Calculated properties

We ran LDA on r²SCAN+rVV10 geometries on a short-circuited Zr(0001)/ZrO2(001)/Zr(0001) capacitor with a polar Pca2_1 film (8 cation planes thick, hcp Zr strained to fit the film, abrupt single-domain model, polarization counted from cubic fluorite) (remark: the same calculation in HSE06 missed its lab check; the electrode is strained by up to 6.2%; an electrode reconstructed) and found that its electron barrier Φ_e at the interface with negative bound polarization charge is 0.53 eV and its Schottky barrier for electrons Φ_Bn (P toward the contact) is 0.40 eV.
We ran RPBE on r²SCAN+rVV10 geometries on a short-circuited metal-insulator-metal stack (metal: Pt(111), insulator: wurtzite Al0.67Sc0.33N(0001)) (8 cation planes thick, ordered alloy with zigzag chains of the rarer cation, fcc Pt strained to fit the film, abrupt single-domain model, with Ti in place of the metal of the electrode's first plane at its top interface, polarized toward the top interface) (remark: the same calculation in HSE06 missed its lab check; an electrode reconstructed) and found that its electron barrier Φ_e at the interface with negative bound polarization charge is 1.50 eV, its Schottky barrier for electrons Φ_Bn (P toward the contact) is 0.71 eV, its Schottky barrier for holes Φ_Bp (P away from the contact) is 1.24 eV and its Schottky barrier for holes Φ_Bp (P toward the contact) is 2.03 eV.
When a shorted capacitor of wurtzite AlN (0001) on Pt(111) and under Ti-ended TiN(111) (8 cation planes thick, fcc Pt and rock-salt TiN strained to fit the film, abrupt single-domain model, polarized away from the top interface) is calculated with TASK on r²SCAN+rVV10 geometries (remark: the same calculation in HSE06 missed its lab check), the electron barrier Φ_e at the interface with negative bound polarization charge is 2.77 eV, the Schottky barrier for electrons Φ_Bn (P toward the contact) is 4.42 eV, the Schottky barrier for holes Φ_Bp (P away from the contact) is 3.28 eV and the Schottky barrier for holes Φ_Bp (P toward the contact) is 1.63 eV.
We ran RPBE on r²SCAN+rVV10 geometries on a short-circuited stack of SrO-terminated SrRuO3(001) bottom electrode, tetragonal P4mm PbTiO3 (001) film and Ag(001) top electrode (17 cation planes thick, ending in TiO2, cubic perovskite SrRuO3 and fcc Ag strained to fit the film, abrupt single-domain model, polarized away from the top interface) (remark: the same calculation in HSE06 missed its lab check; the top electrode is strained by up to 5.0%; sensitive to the k-mesh; carriers spilled into the film in r2SCAN+rVV10, so barriers and fields reflect a pinned band edge, not the interface) and found that its electron barrier Φ_e at the interface with negative bound polarization charge is 0.78 eV, its Schottky barrier for electrons Φ_Bn (P toward the contact) is -0.37 eV, its Schottky barrier for holes Φ_Bp (P away from the contact) is 0.93 eV and its Schottky barrier for holes Φ_Bp (P toward the contact) is 2.08 eV.
We ran PBEsol on r²SCAN+rVV10 geometries on a tetragonal P4mm PbZr0.5Ti0.5O3(001) ferroelectric capacitor with Ir(001) electrodes under short-circuit boundary conditions (16 cation planes thick, ending in (Zr,Ti)O2 below and PbO above, ordered alloy, fcc Ir strained to fit the film, abrupt single-domain model, polarized away from the top interface) (remark: the same calculation in HSE06 missed its lab check; a band edge is near the Fermi level in r2SCAN+rVV10, so carriers may spill into the film) and found that its electron barrier Φ_e at the interface with negative bound polarization charge is 1.25 eV, its Schottky barrier for electrons Φ_Bn (P toward the contact) is 0.09 eV, its Schottky barrier for holes Φ_Bp (P away from the contact) is 1.15 eV and its Schottky barrier for holes Φ_Bp (P toward the contact) is 2.31 eV.
When a shorted capacitor of polar (Pca21) ZrO2 (111) between Au(111) electrodes (6 cation planes thick, fcc Au strained to fit the film, abrupt single-domain model, polarization counted from cubic fluorite) is calculated with HSE06 band edges on the r²SCAN+rVV10 line-up (remark: this method missed its lab check; the electrode is strained by up to 6.8%; an electrode reconstructed), the electron barrier Φ_e at the interface with negative bound polarization charge is 2.58 eV, the Schottky barrier for electrons Φ_Bn (P toward the contact) is 2.26 eV, the Schottky barrier for holes Φ_Bp (P away from the contact) is 2.98 eV and the Schottky barrier for holes Φ_Bp (P toward the contact) is 3.29 eV.
We ran PBEsol with a finer k-mesh on r²SCAN+rVV10 geometries on a shorted capacitor of polar (Pca21) Hf0.5Zr0.5O2 (001) between Si-ended CoSi2(001) electrodes (8 cation planes thick, ordered alloy, fluorite-type CoSi2 strained to fit the film, abrupt single-domain model, polarization counted from cubic fluorite, with 1/2 F added for each outermost cation at its top interface, polarized toward the top interface) (remark: the same calculation in HSE06 missed its lab check; the electrode is strained by up to 5.1%) and found that its electron barrier Φ_e at the interface with negative bound polarization charge is 1.26 eV, its Schottky barrier for electrons Φ_Bn (P toward the contact) is 1.28 eV, its Schottky barrier for holes Φ_Bp (P away from the contact) is 2.76 eV and its Schottky barrier for holes Φ_Bp (P toward the contact) is 2.74 eV.
We ran PBEsol on r²SCAN+rVV10 geometries on a shorted metal-ferroelectric-metal structure of Pca2_1 Hf0.5Zr0.5O2(001) with Ta-terminated TaN(111) as top and bottom electrodes (8 cation planes thick, ordered alloy, rock-salt TaN strained to fit the film, abrupt single-domain model, polarization counted from cubic fluorite, with 1/2 H added for each outermost cation at its top interface, polarized away from the top interface) (remark: the same calculation in HSE06 missed its lab check) and found that its electron barrier Φ_e at the interface with negative bound polarization charge is 0.75 eV, its Schottky barrier for electrons Φ_Bn (P toward the contact) is 1.58 eV, its Schottky barrier for holes Φ_Bp (P away from the contact) is 3.32 eV and its Schottky barrier for holes Φ_Bp (P toward the contact) is 2.48 eV.
When a short-circuited metal-insulator-metal stack (metal: Mo(110), insulator: wurtzite Al0.67Sc0.33N(0001)) (8 cation planes thick, ordered alloy with zigzag chains of the rarer cation, bcc Mo strained to fit the film, abrupt single-domain model, with 1 N removed and 1 O added for each outermost cation at its top interface, polarized toward the top interface) is calculated with RPBE on r²SCAN+rVV10 geometries (remark: the same calculation in HSE06 missed its lab check), the electron barrier Φ_e at the interface with negative bound polarization charge is 0.73 eV, the Schottky barrier for electrons Φ_Bn (P toward the contact) is 0.77 eV, the Schottky barrier for holes Φ_Bp (P away from the contact) is 2.12 eV and the Schottky barrier for holes Φ_Bp (P toward the contact) is 2.09 eV.
When a shorted capacitor of polar (Pca21) ZrO2 (001) between Mo(110) electrodes (8 cation planes thick, bcc Mo strained to fit the film, abrupt single-domain model, polarization counted from cubic fluorite, with 1 O added for each outermost cation at its top interface, polarized toward the top interface) is calculated with PBEsol on r²SCAN+rVV10 geometries (remark: the same calculation in HSE06 missed its lab check), the electron barrier Φ_e at the interface with negative bound polarization charge is 1.16 eV, the Schottky barrier for electrons Φ_Bn (P toward the contact) is 1.20 eV, the Schottky barrier for holes Φ_Bp (P away from the contact) is 2.68 eV and the Schottky barrier for holes Φ_Bp (P toward the contact) is 2.64 eV.
We ran RPBE on r²SCAN+rVV10 geometries on a zero-bias junction of w-Zn0.67Mg0.33O(0001) with Al-terminated IrAl(001) on both sides (8 cation planes thick, ordered alloy with zigzag chains of the rarer cation, CsCl-type IrAl strained to fit the film, single domain) (remark: the same calculation in HSE06 missed its lab check; the electrode is strained by up to 6.2%; an interface reacted; a band edge is near the Fermi level in r2SCAN+rVV10, so carriers may spill into the film) and found that its electron barrier Φ_e at the interface with negative bound polarization charge is -0.85 eV, its Schottky barrier for electrons Φ_Bn (P toward the contact) is -0.27 eV, its Schottky barrier for holes Φ_Bp (P away from the contact) is 2.67 eV and its Schottky barrier for holes Φ_Bp (P toward the contact) is 2.08 eV.
We ran r²SCAN+rVV10 on a shorted metal-ferroelectric-metal structure of Pca2_1 ZrO2(001) with N-terminated HfN(111) as top and bottom electrodes (8 cation planes thick, rock-salt HfN strained to fit the film, abrupt single-domain model, polarization counted from cubic fluorite) (remark: the same calculation in HSE06 missed its lab check; an electrode reconstructed) and found that its electron barrier Φ_e at the interface with negative bound polarization charge is 1.99 eV, its Schottky barrier for electrons Φ_Bn (P toward the contact) is 2.05 eV, its Schottky barrier for holes Φ_Bp (P away from the contact) is 2.42 eV and its Schottky barrier for holes Φ_Bp (P toward the contact) is 2.36 eV.
We ran PBEsol with a finer k-mesh on r²SCAN+rVV10 geometries on a short-circuited metal-insulator-metal stack (metal: Ag(001), insulator: wurtzite AlN(0001)) (8 cation planes thick, fcc Ag strained to fit the film, abrupt single-domain model) (remark: the same calculation in HSE06 missed its lab check; the electrode is strained by up to 7.0%; an electrode reconstructed) and found that its electron barrier Φ_e at the interface with negative bound polarization charge is 3.49 eV, its Schottky barrier for electrons Φ_Bn (P toward the contact) is 2.09 eV, its Schottky barrier for holes Φ_Bp (P away from the contact) is 0.68 eV and its Schottky barrier for holes Φ_Bp (P toward the contact) is 2.09 eV.
We ran LDA on r²SCAN+rVV10 geometries on a HfN(110)/Pca2_1-Hf0.5Zr0.5O2(001)/HfN(110) heterostructure under short-circuit boundary conditions (8 cation planes thick, ordered alloy, rock-salt HfN strained to fit the film, abrupt single-domain model, polarization counted from cubic fluorite) (remark: the same calculation in HSE06 missed its lab check; the electrode is strained by up to 5.1%; a band edge may be pinned at the Fermi level; electrons in the film probably pin an interface's barrier) and found that its electron barrier Φ_e at the interface with negative bound polarization charge is 0.70 eV, its Schottky barrier for electrons Φ_Bn (P toward the contact) is 0.20 eV, its Schottky barrier for holes Φ_Bp (P away from the contact) is 3.25 eV and its Schottky barrier for holes Φ_Bp (P toward the contact) is 3.76 eV.
We ran PBEsol with a finer k-mesh on r²SCAN+rVV10 geometries on a polar o-phase (Pca21) ZrO2 (111) layer between two grounded Cr (111) contacts (6 cation planes thick, bcc Cr strained to fit the film, abrupt single-domain model, polarization counted from cubic fluorite) (remark: the same calculation in HSE06 missed its lab check; the electrode is strained by up to 6.5%; an electrode reconstructed; sensitive to spin) and found that its electron barrier Φ_e at the interface with negative bound polarization charge is 0.79 eV, its Schottky barrier for electrons Φ_Bn (P toward the contact) is 1.11 eV, its Schottky barrier for holes Φ_Bp (P away from the contact) is 3.05 eV and its Schottky barrier for holes Φ_Bp (P toward the contact) is 2.72 eV.
When a shorted capacitor of polar (Pca21) Hf0.5Zr0.5O2 (001) on Ti-ended TiN(111) and under W(110) (8 cation planes thick, ordered alloy, rock-salt TiN and bcc W strained to fit the film, abrupt single-domain model, polarization counted from cubic fluorite, polarized toward the top interface) is calculated with spin-polarized r²SCAN+rVV10 on geometries relaxed without spin (remark: the same calculation in HSE06 missed its lab check), the electron barrier Φ_e at the interface with negative bound polarization charge is 1.03 eV.
When a short-circuited Ru(0001)/wurtzite Al0.67Sc0.33N(0001)/Ru(0001) capacitor (10 cation planes thick, ordered alloy with zigzag chains of the rarer cation, hcp Ru strained to fit the film, abrupt single-domain model) is calculated with RPBE on r²SCAN+rVV10 geometries (remark: the same calculation in HSE06 missed its lab check), the electron barrier Φ_e at the interface with negative bound polarization charge is 1.25 eV, the Schottky barrier for electrons Φ_Bn (P toward the contact) is 1.57 eV, the Schottky barrier for holes Φ_Bp (P away from the contact) is 1.74 eV and the Schottky barrier for holes Φ_Bp (P toward the contact) is 1.42 eV.
When a polar o-phase (Pca21) Hf0.5Zr0.5O2 (111) layer between two grounded Rh (111) contacts (6 cation planes thick, ordered alloy, fcc Rh strained to fit the film, abrupt single-domain model, polarization counted from cubic fluorite, with 1/2 O removed and 1/2 F added for each outermost cation at its top interface, polarized away from the top interface) is calculated with HSE06 band edges on the r²SCAN+rVV10 line-up (remark: this method missed its lab check), the electron barrier Φ_e at the interface with negative bound polarization charge is 2.17 eV, the Schottky barrier for electrons Φ_Bn (P toward the contact) is 2.60 eV, the Schottky barrier for holes Φ_Bp (P away from the contact) is 3.54 eV and the Schottky barrier for holes Φ_Bp (P toward the contact) is 3.12 eV.
When a zero-bias junction of w-Al0.86Sc0.14N(0001) with V-terminated VN(111) on both sides (8 cation planes thick, ordered alloy with zigzag chains of the rarer cation, rock-salt VN strained to fit the film, abrupt single-domain model) is calculated with PBEsol on r²SCAN+rVV10 geometries (remark: the same calculation in HSE06 missed its lab check), the electron barrier Φ_e at the interface with negative bound polarization charge is 0.94 eV, the Schottky barrier for electrons Φ_Bn (P toward the contact) is 1.78 eV, the Schottky barrier for holes Φ_Bp (P away from the contact) is 2.49 eV and the Schottky barrier for holes Φ_Bp (P toward the contact) is 1.65 eV.
When a shorted metal-ferroelectric-metal structure of Pca2_1 HfO2(001) with Ti-terminated TiN(111) as top and bottom electrodes (8 cation planes thick, rock-salt TiN strained to fit the film, abrupt single-domain model, polarization counted from cubic fluorite, with 1/2 O removed and 1/2 F added for each outermost cation at its top interface, polarized toward the top interface) is calculated with r²SCAN+rVV10 (remark: the same calculation in HSE06 missed its lab check), the electron barrier Φ_e at the interface with negative bound polarization charge is 1.09 eV, the Schottky barrier for electrons Φ_Bn (P toward the contact) is 0.97 eV, the Schottky barrier for holes Φ_Bp (P away from the contact) is 3.86 eV and the Schottky barrier for holes Φ_Bp (P toward the contact) is 3.99 eV.
When a shorted capacitor of polar (Pca21) ZrO2 (111) between Ru(0001) electrodes (6 cation planes thick, hcp Ru strained to fit the film, abrupt single-domain model, polarization counted from cubic fluorite, with 1/2 H added for each outermost cation at its top interface, polarized toward the top interface) is calculated with PBEsol with a finer k-mesh on r²SCAN+rVV10 geometries (remark: the same calculation in HSE06 missed its lab check), the electron barrier Φ_e at the interface with negative bound polarization charge is 1.39 eV, the Schottky barrier for electrons Φ_Bn (P toward the contact) is 1.47 eV, the Schottky barrier for holes Φ_Bp (P away from the contact) is 2.45 eV and the Schottky barrier for holes Φ_Bp (P toward the contact) is 2.37 eV.
When a shorted MIM structure with tantalum-terminated TaN(111) plates and a (100)-oriented P42/nmc HfO2 dielectric (8 cation planes thick, clamped to the polar phase's lattice, pseudocubic indices, fourfold axis in the plane along the polar phase's long axis, rock-salt TaN strained to fit the film, abrupt single-domain model) is calculated with PBEsol with a finer k-mesh on r²SCAN+rVV10 geometries (remark: the same calculation in HSE06 missed its lab check; an electrode reconstructed), the n-type Schottky barrier height Φ_Bn (mean of the two interfaces) is 0.69 eV and the mean Schottky barrier for holes at the two interfaces is 3.90 eV.
When a wurtzite AlN(0001) thin film sandwiched between TaC(110) electrodes under short-circuit conditions (8 cation planes thick, rock-salt TaC strained to fit the film, abrupt single-domain model) is calculated with PBEsol with a finer k-mesh on r²SCAN+rVV10 geometries (remark: the same calculation in HSE06 missed its lab check; an electrode reconstructed), the electron barrier Φ_e at the interface with negative bound polarization charge is 2.21 eV, the Schottky barrier for electrons Φ_Bn (P toward the contact) is 2.14 eV, the Schottky barrier for holes Φ_Bp (P away from the contact) is 2.00 eV and the Schottky barrier for holes Φ_Bp (P toward the contact) is 2.08 eV.
We ran PBEsol on r²SCAN+rVV10 geometries on a shorted capacitor of tetragonal (P4mm) PbTiO3 (001) between Cu(001) electrodes (17 cation planes thick, ending in TiO2, fcc Cu strained to fit the film, abrupt single-domain model) (remark: the same calculation in HSE06 missed its lab check; the electrode is strained by up to 8.7%; carriers spilled into the film in r2SCAN+rVV10, so barriers and fields reflect a pinned band edge, not the interface) and found that its electron barrier Φ_e at the interface with negative bound polarization charge is 0.44 eV, its Schottky barrier for electrons Φ_Bn (P toward the contact) is -0.47 eV, its Schottky barrier for holes Φ_Bp (P away from the contact) is 1.17 eV and its Schottky barrier for holes Φ_Bp (P toward the contact) is 2.08 eV.
We ran RPBE on r²SCAN+rVV10 geometries on a short-circuited metal-insulator-metal stack of Pt(110), tetragonal P42/nmc Hf0.5Zr0.5O2(100) and Pt(110) (8 cation planes thick, ordered alloy, clamped to the polar phase's lattice, pseudocubic indices, fourfold axis in the plane along the polar phase's long axis, fcc Pt strained to fit the film, abrupt single-domain model) (remark: the same calculation in HSE06 missed its lab check; the electrode is strained by up to 5.7%; an electrode reconstructed) and found that its n-type Schottky barrier height Φ_Bn (mean of the two interfaces) is 1.96 eV and its mean Schottky barrier for holes at the two interfaces is 2.31 eV.
When a shorted capacitor of monoclinic (P21/c) ZrO2 (001) between Ir(110) electrodes (8 cation planes thick, clamped to the polar phase's lattice, twofold axis a along the polar phase's long axis, fcc Ir strained to fit the film, abrupt single-domain model) is calculated with r²SCAN+rVV10 (remark: the same calculation in HSE06 missed its lab check), the n-type Schottky barrier height Φ_Bn (mean of the two interfaces) is 1.42 eV and the mean Schottky barrier for holes at the two interfaces is 2.77 eV.
When a tetragonal P4mm BaTiO3(001) ferroelectric capacitor with Pt(001) electrodes under short-circuit boundary conditions (17 cation planes thick, ending in BaO, fcc Pt strained to fit the film, abrupt single-domain model, with Pb in place of all the outermost cations at its top interface, polarized toward the top interface) is calculated with LDA on r²SCAN+rVV10 geometries (remark: the same calculation in HSE06 missed its lab check), the electron barrier Φ_e at the interface with negative bound polarization charge is 0.47 eV, the Schottky barrier for electrons Φ_Bn (P toward the contact) is 0.36 eV, the Schottky barrier for holes Φ_Bp (P away from the contact) is 1.31 eV and the Schottky barrier for holes Φ_Bp (P toward the contact) is 1.41 eV.
When a zero-bias junction of w-Ga0.67Sc0.33N(0001) with N-terminated VN(111) on both sides (8 cation planes thick, ordered alloy with zigzag chains of the rarer cation, rock-salt VN strained to fit the film, abrupt single-domain model) is calculated with spin-polarized r²SCAN+rVV10 on geometries relaxed without spin (remark: the same calculation in HSE06 missed its lab check; an electrode reconstructed), the electron barrier Φ_e at the interface with negative bound polarization charge is 2.66 eV, the Schottky barrier for electrons Φ_Bn (P toward the contact) is 2.32 eV, the Schottky barrier for holes Φ_Bp (P away from the contact) is 0.79 eV and the Schottky barrier for holes Φ_Bp (P toward the contact) is 1.13 eV.
We ran LDA on r²SCAN+rVV10 geometries on a shorted capacitor of wurtzite Al0.86Sc0.14N (0001) between Al(111) electrodes (8 cation planes thick, ordered alloy with zigzag chains of the rarer cation, fcc Al strained to fit the film, abrupt single-domain model) (remark: the same calculation in HSE06 missed its lab check; an electrode reconstructed) and found that its electron barrier Φ_e at the interface with negative bound polarization charge is 1.00 eV, its Schottky barrier for electrons Φ_Bn (P toward the contact) is 1.21 eV, its Schottky barrier for holes Φ_Bp (P away from the contact) is 2.37 eV and its Schottky barrier for holes Φ_Bp (P toward the contact) is 2.16 eV.
When a short-circuited metal-insulator-metal stack (metal: Pd(001), insulator: wurtzite Al0.67Sc0.33N(0001)) (8 cation planes thick, ordered alloy with zigzag chains of the rarer cation, fcc Pd strained to fit the film, abrupt single-domain model) is calculated with PBEsol on r²SCAN+rVV10 geometries (remark: the same calculation in HSE06 missed its lab check; the electrode is strained by up to 6.7%; an electrode reconstructed), the electron barrier Φ_e at the interface with negative bound polarization charge is 1.69 eV, the Schottky barrier for electrons Φ_Bn (P toward the contact) is 1.19 eV, the Schottky barrier for holes Φ_Bp (P away from the contact) is 0.95 eV and the Schottky barrier for holes Φ_Bp (P toward the contact) is 1.45 eV.
When a short-circuited metal-insulator-metal stack (metal: Ni(111), insulator: wurtzite Al0.67Sc0.33N(0001)) (8 cation planes thick, ordered alloy with zigzag chains of the rarer cation, fcc Ni strained to fit the film, abrupt single-domain model) is calculated with r²SCAN+rVV10 (remark: the same calculation in HSE06 missed its lab check), the electron barrier Φ_e at the interface with negative bound polarization charge is 1.58 eV, the Schottky barrier for electrons Φ_Bn (P toward the contact) is 1.64 eV, the Schottky barrier for holes Φ_Bp (P away from the contact) is 1.72 eV and the Schottky barrier for holes Φ_Bp (P toward the contact) is 1.65 eV.
We ran PBEsol with a finer k-mesh on r²SCAN+rVV10 geometries on a short-circuited metal-insulator-metal stack (metal: Pt(111), insulator: wurtzite AlN(0001)) (8 cation planes thick, fcc Pt strained to fit the film, single domain, with 1/3 O added for each outermost cation at its top interface, polarized away from the top interface) (remark: the same calculation in HSE06 missed its lab check; an electrode reconstructed; an interface reacted) and found that its electron barrier Φ_e at the interface with negative bound polarization charge is 2.83 eV, its Schottky barrier for electrons Φ_Bn (P toward the contact) is 2.96 eV, its Schottky barrier for holes Φ_Bp (P away from the contact) is 1.39 eV and its Schottky barrier for holes Φ_Bp (P toward the contact) is 1.27 eV.